First-principles data

[ωB97M-V//r2SCAN+rVV10] surface-fluorinated monoclinic ZrO2(-111) (F coverage: 18.0 atoms/nm²), reaction Zr* + 4 F* + CH4(g) → Zr vacancy + ZrF3(CH3)(g) + HF(g) at a top Zr atom (originally bonded to already come out onto the surface, 6.4 Å from its site, and has 6 F), 1.33 nm² supercell with the surface rebuilt (remark: r2SCAN+rVV10 missed its lab check on which materials etch; the surface has many rebuilt forms, and lower ones may exist; the surface is metastable, as it has a lower form): overall reaction energy, normalized per atom removed = 4.86 eV
[ωB97M-V//r2SCAN+rVV10] fluorinated (10-10)-oriented wurtzite ZnO, fluorine areal density 11.9×10¹⁴ cm⁻², reaction Zn* + 2 F* + 2 PEt3(g) → Zn vacancy + ZnF2(PEt3)2(g) at a top Zn atom (originally bonded to 4 F and 1 O), lateral cell area of 1.34 nm² (remark: not checked against measurements; the surface is metastable, as it has a lower form): overall reaction energy, normalized per atom removed = 0.53 eV
[ωB97M-V//r2SCAN+rVV10] anatase TiO2(101) after fluorination to 10.3 F nm⁻², reaction Ti* + 4 F* + 3 Sn(acac)2(g) → Ti vacancy + TiF(acac)3(g) + 3 SnF(acac)(g) at a top Ti atom (originally bonded to 4 O and 2 F), lateral cell area of 1.16 nm² (remark: r2SCAN+rVV10 missed its lab check on which materials etch): overall reaction energy, normalized per atom removed = 3.82 eV
[r2SCAN+rVV10] a-Al2O3 with 7.2 F/nm², reaction Al* + 3 F* + HI(g) → Al vacancy + AlF2I(g) + HF(g) at a top Al atom (originally bonded to 2 O and 2 F), lateral cell area of 1.11 nm² (remark: this method missed its lab check on which materials etch; one patch of a glass that a learned potential made; the surface is metastable, as it has a lower form): overall reaction energy, normalized per atom removed = 3.64 eV